First-principles data

Task: estimate the r²SCAN result for cubic BaBiF7 in Pa-3 (evaluated at temperature T = 300 K).
Answer: cubic anharmonic force as a percentage of the harmonic force at classical thermal displacements 18, four-phonon share of heat-carrying phonon scattering in per cent 15 and percentage of lattice thermal conductivity from wave-like tunnelling 51

Task: estimate the r²SCAN result for orthorhombic PbAl2S4 in Cccm.
Answer: frequency of the highest polar LO mode 513 1/cm